First-principles data

When polar orthorhombic (Pca21) ZrO2 with Al on 6.25% of the cation sites and compensating vacancies on 1.56% of the O sites ((111) film at +1% biaxial strain, one quasi-random Zr30Al2O63 cell) is calculated with r2SCAN (remark: not checked against measurements), the mean static permittivity (at fixed strain) is 29.4, the static permittivity normal to the film (at fixed strain) is 30.9, the mean optical permittivity is 4.90, the static permittivity along the long axis a (at fixed strain) is 21.6, the static permittivity along b (at fixed strain) is 31.2 and the static permittivity along the polar axis c (at fixed strain) is 35.3.

When a C atom (bonded to 2 H, C and Al) of intact adsorbed AlEt3 on bare RuAl(110) (coverage 1.00 per nm²) is calculated with PBEsol ΔSCF on r²SCAN+rVV10 geometries (remark: its lab check passed, but had no case like this), the core-level C 1s binding energy (from the Fermi level, calibrated to one measured line) is 283.54 eV.